{"formula": "ordered Pb2Hf0.5Zr0.5SnO6", "sg": "No. 38", "xc": "TPSS", "remark": "doubtful: it includes the strain energy of another functional's geometry", "enthalpy of mixing ΔH_mix from the Pmm2 end members Pb2ZrSnO6 and Pb2HfSnO6 [meV per atom]": 0.114}